Computed values

## Y2SiS(101) surface (I41/amd), 10.1 Å film
r2SCAN results
density of states within about 0.2 eV of the Fermi level: 0.228 states/eV per atom

## CuHg2GaSe4 (I-4), Ni substituting for Ga, 1 in 5
PBEsol results
remark: doubtful: the moment doesn't fit the electron count, so bands are partly filled on this k-mesh
calculated gap between filled and empty levels: 0.000 eV

## Pt2Cu (P3m1)
MS-B86bl results
density of states within about 0.4 eV of the Fermi level: 0.821 states/eV per atom

## Mn2CuAs2O8 (P-1), neutral O vacancy (site 2 of 4), 26-atom cell
HSE06 results
remark: doubtful
calculated widest gap near the Fermi level: 1.115 eV
calculated gap between filled and empty levels: 1.115 eV
net spin moment of the cell: 18 μB
largest spin moment on one atom: 4.571 μB

## IrSbP (P21/c)
HSE06 results
volume: 18 Å³/atom

## LaFe2AlO6(100) surface (Imm2), 11.1 Å film
CHGNet 0.3.0 (machine-learned potential) results
surface energy: 0.7 J/m2

## BaTiH4(11-20) surface (R-3m), 8.6 Å film
HSE06 results
remark: doubtful: it includes the strain energy of another functional's geometry
surface energy: -0.2 J/m2

## delafossite YCuO2 (R-3m), substitutional Rh on the Cu site, 14.3% Rh
DD-RSH-CAM results
remark: doubtful: differences from other cells or methods may come from unequal k-meshes, smearings or other settings
largest spin moment on one atom: 1.508 μB

## Al8Ge (I4/mmm), substitutional Ga on the Al site (next to 11 Al and 1 Ge), 1 in 24
r2SCAN results
density of states within about 0.4 eV of the Fermi level: 0.402 states/eV per atom

## Ni5Ga2Sb (I4/mmm), neutral Sb-on-Ga antisite defect, 32-atom cell, from the pure elements
PET-OMat-S (machine-learned potential) results
formation energy: 1.5 eV

## RbMgSb(100) surface (P4/nmm), 12.1 Å film
WC results
electron affinity: 2.7 eV

## RbAu2PSe4 (I222), substitutional As on the P site, 1 in 4
r2SCAN results
lattice constant a: 6.457 Å
lattice constant b: 8.338 Å
lattice constant c: 8.898 Å
mean distance from the doped site to its 4 nearest neighbours: 2.365 Å
change in volume per atom: 0.854 %

## La4RuCu3 (Pmm2)
HSE06 results
volume: 25 Å³/atom

## SrLaFeSnO6 (Pc)
HISS results
remark: not the ground state
calculated widest gap near the Fermi level: 4.231 eV
calculated gap between filled and empty levels: 4.231 eV
largest spin moment on one atom: 4.241 μB

## LaCoGe3 (I4mm), substitutional In on the Ge site (5-fold site), 1 in 15
HSEsol results
density of states within about 0.4 eV of the Fermi level: 0.272 states/eV per atom

## CaZrO3(11-20) surface (R3c), 11.3 Å film
WC results
ionization potential: 6.0 eV

## Mg4LaZn8 (C2/m), substitutional Mn on the Mg site, 1 in 8
vdW-DF results
remark: doubtful: it includes the strain energy of another functional's geometry
substitution energy: 0.5 eV

## rhombohedral Bi2Se3 (R-3m), Ta substituting for Bi, 1 in 14
r²SCAN+rVV10 results
lattice constant a: 4.148 Å
lattice constant c: 28.94 Å
mean distance from the doped site to its 6 nearest neighbours: 2.643 Å
change in volume per atom: -1.351 %

## WIr(110) surface (P4/mmm), 11.7 Å film
WC results
remark: doubtful: it includes the strain energy of another functional's geometry
surface energy: 3.9 J/m2

## Nb2RhAu2 (Immm), (110) surface, 9.3 Å film
rVV10 results
work function: 5.0 eV

## ordered Hf0.5Ti1.5P(100) surface (I4mm), 3.6 Å film
r2SCAN results
work function: 3.6 eV

## NbIn (I4/mmm)
r2SCAN results
lattice constant a: 10.03 Å
lattice constant c: 3.392 Å

## Nb2Ru6B (Fm-3m)
r²SCAN+D3(BJ)-ATM results
volume: 14 Å³/atom

## ordered In0.5Al0.5Se(010) surface (P-1), 15.1 Å film
r2SCAN results
electron affinity: 4.1 eV